compound, symmetry, case, theory, remark, enthalpy difference with respect to the CuPt-type structure [meV per atom]
NiPt, Pm-3m, at 1.5 GPa, GGA-PBE, doubtful: it includes the strain energy of another functional's geometry, 41.22